A Mn_Fe center in FeNi5Pd2 in Pbam, No. 55 (1 in 4) was studied in DFT-r2SCAN, where its N(E) within ~0.4 eV of E_F equals 0.875 states/eV per atom, its spin polarization ratio near the Fermi energy equals -66.64 %, its net spin magnetization integrated over the cell equals 30.36 Bohr magnetons and its maximum spin magnetic moment on a single atom equals 3.750 Bohr magnetons.